InB2N2P in Cm by mBJ → hole effective mass (harmonic mean over directions) 1.308 m0
Sb2SSeI2 in Pmn21, under +5.4% shear between [100] and [001] by PBEsol+D3 (remark: doubtful) → hole effective mass (harmonic mean over directions) 1.025 m0
Ti2Sc2O7 in C2/m, +1.5% biaxial (010) strain at constant perpendicular cell length by DFT (PBEsol) (remark: doubtful) → hole effective mass (harmonic mean over directions) 1.556 m0
Pb2ZrTiO6 in R3m, -0.5% biaxial strain in the (0001) plane by DFT (LDA) → hole effective mass (harmonic mean over directions) 0.616 m0
Cd5MgSe3Te3 in P3m1, [0001] axis strained uniaxially by +1% by DFT (PBEsol) (remark: doubtful: the gap is so narrow that the bands may be inverted) → hole effective mass (harmonic mean over directions) 0.171 m0
Mn3CrAgO8 in C2/m by DFT (PBE) → hole effective mass (harmonic mean over directions) 2.377 m0, largest local spin magnetic moment μ_spin 2.921 μ_B
Li2HfWO6 in R3 by DFT (PBE) → hole effective mass (harmonic mean over directions) 2.352 m0
AlGa2InO6 in Cm by RPBE (remark: doubtful) → hole effective mass (harmonic mean over directions) 3.800 m0